Calculated properties

1. H_i near the Al2O3/In0.5Ga0.5As(110) interface, 0.2 Å into the amorphous Al2O3 from interface 2, the lower (110) face of In0.5Ga0.5As against Al2O3, bonded to 1 As at charge +1, bonded to 1 Al + 1 Ga at charge -1, Fermi level at the VBM of In0.5Ga0.5As, against H2 molecules: r2SCAN (remark: one site in one model; the H stays a proton, with its electrons on the stack's own atoms; not checked against measurements) formation energy (charge 0) 0.83 eV
2. antipolar o-Hf0.5Zr0.5O2 (Pbca) with 6.25% Tm cation substitution compensated by 1.56% vacancies on the O sublattice, stress-free, one quasi-random Hf15Zr15Tm2O63 cell: r2SCAN+rVV10 effective coordination number of Tm 6.4, mean bond length of Tm 2.237 Å, effective coordination number of Hf 6.8, mean bond length of Hf 2.133 Å, effective coordination number of Zr 6.7, mean bond length of Zr 2.146 Å
3. breakdown of CNH already adsorbed on Al-terminated NiAl(100) into NH* and adsorbed C: RPBE//rev-vdW-DF2 (remark: not checked against measurements) reaction energy (each species adsorbed separately) -0.81 eV
4. Q³ α-cristobalite SiO2(101) surface (4.9 SiOH nm⁻²), band of the O-H stretch of hydrogen-bonded OH bonded to Mo (one mode per cell) at the reacting site before the step O-MoCl3(OH)* + H2O → O-MoCl2(OH)2* + HCl (earlier: MoCl5 binds at O-H and loses Cl as HCl, then H2O replaces the grafted group's Cl with OH, releasing HCl), 1.6 nm² cell: r2SCAN+rVV10 (remark: such values missed their lab check in r2SCAN+rVV10) harmonic wavenumber 3057 cm-1, harmonic wavenumber with D in place of H 2229 cm-1
5. monoclinic O2Zr, Ti-O pair (Ti(Zr)–O(i)), charge -2, atom: Zr with 8 O at 2.07 to 2.40 Å, 2.1 Å from the defect: r2SCAN Bader charge of Zr (ground state) 2.63 e, change in the Bader charge of Zr (from the perfect crystal) -0.03 e
6. a-InGaZnO4 (cooling rate 270 K/ps), O atom (of those within 4 Å) whose 1s level changes most at an O vacancy (charge 0): r2SCAN with half a core hole (remark: such values missed their lab check; a learned potential made the glass; some sites may ionize in a larger cell; some sites aren't minima in HSE06; some sites include a lasting rearrangement of the glass) shift of the onset of the O K-edge absorption (relative to the same atom without the defect, mean over 32 sites) -0.41 eV, shift of the onset of the O K-edge absorption (relative to the same atom without the defect, lowest of 32 sites) -1.07 eV, shift of the onset of the O K-edge absorption (relative to the same atom without the defect, highest of 32 sites) 0.84 eV, scatter (1σ) of the shift of the onset of the O K-edge absorption (over 32 sites) 0.38 eV, shift of the onset of the O K-edge absorption (relative to the same atom without the defect, mean over the 3 sites where it's bonded to 2 Ga and 1 Zn) -0.19 eV, shift of the onset of the O K-edge absorption (relative to the same atom without the defect, mean over the 3 sites where it's bonded to 2 In, 1 Ga and 1 Zn) -0.68 eV
7. O vacancy with 2 N in place of 2 O beside it near the interface of amorphous Al2O3 on amorphous In3GaZn2O8, 0.4 Å into the amorphous In3GaZn2O8 from interface 1: HISS (remark: one site in one model; involves a charge at which two N have bonded as N2 or its anion; includes a wider rearrangement of the stack; an unsure charge correction; the same calculation in HSE06 missed its lab check) transition level above valence band of amorphous In3GaZn2O8 (+6/+5) 1.67 eV
8. α-Al2O3 (R-3c, rhombohedral), Hg-on-Al substitution (Hg(Al)), net spin 1 μB at charge -2 and 0 μB at charge -3: HISS (remark: such values missed their lab check) emission width at 0 K (hole capture at charge -3) 0.70 eV
9. surface reaction Al(CH3)2ClF_ads → Al(CH3)2Cl_ads + F_ads on RuAl(110), Al/Ru termination: harmonic transition-state theory on rev-vdW-DF2 (remark: this method missed its lab check on barriers; only an estimate, as no saddle converged) log10 of the backward rate constant in s⁻¹ (300 °C, per site at unit coverages) 7.5
10. homogeneous gas reaction in which NiCl2 oxidatively adds CH4 to afford NiH(CH3)Cl2: transition-state theory with Eckart tunneling on PBE0-D3(BJ)//ωB97X-D3(BJ) (remark: the same calculation in ωB97M-V missed its lab check on rates; needs a change of spin, so may be far slower; may be far slower at low pressure; a path in another spin may be far faster) log10 of the rate constant in cm³ molecule⁻¹ s⁻¹ (100 °C, triplet path, high-pressure limit) -47.3, log10 of the rate constant in cm³ molecule⁻¹ s⁻¹ (200 °C, triplet path, high-pressure limit) -39.4, log10 of the rate constant in cm³ molecule⁻¹ s⁻¹ (300 °C, triplet path, high-pressure limit) -34.2, log10 of the rate constant in cm³ molecule⁻¹ s⁻¹ (400 °C, triplet path, high-pressure limit) -30.5
11. monoclinic HfO2 (P21/c), interstitial W, net spin 1 μB at charge -1 and 0 μB at charge -2: HISS (remark: such values missed their lab check) relaxation energy (charge -1, from the geometry of charge -2) 0.83 eV, Huang Rhys factor (charge -1, from the geometry of charge -2) 34, effective phonon energy (charge -1, along the -1/-2 configuration coordinate) 18 meV, relaxation energy (charge -2, from the geometry of charge -1) 1.03 eV, Huang Rhys factor (charge -2, from the geometry of charge -1) 44, effective phonon energy (charge -2, along the -1/-2 configuration coordinate) 18 meV
12. pristine (10-10) face of GaN, ordered monolayer of the thiol C11H22S (R-SH → RS* + H*, R = undec-10-enyl, H* on a surface anion): optB88-vdW on rev-vdW-DF2 geometries (remark: this kind of calculation missed its lab check) packing density with the lowest energy per molecule (out of 2.43, 3.04 and 4.06) 3.04 molecules/nm²
13. CHOH* dissociation to COH* + H* at the (100) surface of iridium: RPBE//rev-vdW-DF2 activation barrier from the adsorbed reactant 0.54 eV
14. beta-CSi, Al-C pair (Al(Si)–C(Si)), 3C polytype, charge 0, spin 1/2, about Cs symmetry, nucleus: C with 4 C at 1.59 to 1.69 Å, part of the defect, 1.59 Å from the atom with the most spin: DD-PBE0 on HSE06 geometries isotropic ¹³C hyperfine coupling a -15.6 MHz, axial ¹³C hyperfine coupling b (A∥ = a + 2b) 1.35 MHz, net spin on the atom (in its Voronoi cell) 0.001 electrons
15. amorphous phase of GeSe2, reaction Se-Se + HCl → Se-Cl + H-Se of one molecule with one Se-Se bond, at one 2.34 Å bond picked for a low transition state and for a low product, with the attacked Se bonded to 1 Se and 1 Ge, and the leaving Se to 1 Se and 1 Ge at an angle of 101° to the bond: PBE0-D3(BJ) on r2SCAN+rVV10 geometries (remark: a learned potential made the glass; the attacked bond doesn't fully break) calculated gap of the cell at Γ (in the product) 2.58 eV
16. gaseous MgPhCl, name: chloro(phenyl)magnesium: G0W0@ωB97X-D3(BJ)//ωB97X-D3(BJ) (remark: not checked against measurements) binding energy of occupied level 8 (counted from the highest, with levels of like energy grouped) 14.4 eV, binding energy of occupied level 9 (counted from the highest, with levels of like energy grouped) 14.8 eV, binding energy of occupied level 10 (counted from the highest, with levels of like energy grouped) 15.4 eV, binding energy of occupied level 11 (counted from the highest, with levels of like energy grouped) 17.1 eV, binding energy of occupied level 12 (counted from the highest, with levels of like energy grouped) 19.3 eV, binding energy of occupied level 13 (counted from the highest, with levels of like energy grouped) 23.3 eV
17. amorphous In-Zn oxide (In:Zn = 2:1), In atom (bonded to 6 O; 3.67 Å from the defect) at an O vacancy (charge +2; the missing O was bonded to 2 In and 2 Zn; nearest metals Zn at 2.1 Å, In at 2.4 Å, Zn at 2.5 Å, In at 2.7 Å and In at 3.2 Å): r2SCAN (remark: such values missed their lab check, which had only other elements; a learned potential made the glass) quadrupole coupling C_Q of ¹¹⁵In 110 MHz, field-gradient asymmetry η 0.47
18. amorphous gallium-zinc oxide (5:1 Ga:Zn), O atom (bonded to 3 Ga; 2.00 Å from the defect) at an O vacancy (charge +2; the missing O was bonded to 3 Ga; nearest metals Ga at 1.7 Å, Ga at 2.4 Å, Ga at 2.7 Å, Ga at 2.9 Å and Ga at 3.2 Å): LAK on r2SCAN geometries (remark: such values missed their lab check; a learned potential made the glass; the sign means little, as η is near 1) quadrupole coupling C_Q of ¹⁷O -4.55 MHz
19. amorphous indium-zinc oxide (1:2 In:Zn), Zn atom (bonded to 4 O; 3.62 Å from the defect) (the higher in coupling of 2 such) at interstitial H (charge -1; as H on metal; nearest metals Zn at 1.7 Å, Zn at 1.7 Å, Zn at 2.6 Å, Zn at 2.7 Å and Zn at 2.9 Å): r2SCAN (remark: such values missed their lab check; a learned potential made the glass; usually not the lowest form at this charge; includes a lasting rearrangement of the glass) quadrupole coupling C_Q of ⁶⁷Zn 11.1 MHz, field-gradient asymmetry η 0.36
20. an intermediate of the gas-phase addition Ta((CH3)3CN)(N(CH3)2)3 + BCl3 → Ta(BCl2NC(CH3)3)(N(CH3)2)3Cl, singlet, with both the old and the new bonds: ωB97X-D3(BJ) B-Cl distance (bond that the reaction breaks) 1.99 Å, B-Cl Mayer bond order (bond that the reaction breaks) 0.74, Ta-Cl distance (bond that the reaction forms) 2.59 Å, Ta-Cl Mayer bond order (bond that the reaction forms) 0.52, B-N distance (bond that the reaction forms) 1.50 Å, B-N Mayer bond order (bond that the reaction forms) 1.03
21. amorphous Ga-Zn oxide (Ga:Zn = 1:1), O atom (bonded to 1 Ga and 2 Zn at 1.81 to 1.94 Å), defect-free, quenched sample 8: r2SCAN (remark: such values missed their lab check; a learned potential made the glass; the sign means little, as η is near 1) quadrupole coupling C_Q of ¹⁷O 3.69 MHz, field-gradient asymmetry η 0.92
22. reaction of adsorbed TiF with adsorbed H to give adsorbed Ti and adsorbed HF on Si/Ti-terminated Ti5Si3(0001): rev-vdW-DF2 (remark: this method missed its lab check; the program warned about an electronic state) activation barrier from the separately adsorbed reactants 3.15 eV
23. beta-N4Si3, Hf-vacancy pair (Hf(Si)–Vac(N)), on the N site with 3 Si neighbours at a mean 1.73 Å, net spin 1 μB at charge +2 and 0 μB at charge +1: DD-r2SCAN (remark: one charge is never the lowest (negative U)) mass-weighted displacement ΔQ between the charge states (+2/+1) 4.61 amu^½ Å, largest displacement of an atom between the charge states (+2/+1) 0.73 Å
24. Al(CH3)2Cl adsorbed on Al-terminated θ-CuAl2(001) precovered with 3.8 (Cp) per nm², 1.83 nm² cell: rev-vdW-DF2 (remark: this method missed its lab check on clean surfaces; the surface itself rearranges; an adsorbed state may be short-lived; the search may have missed a lower arrangement of the layer) adsorption energy (negative if bound) -0.89 eV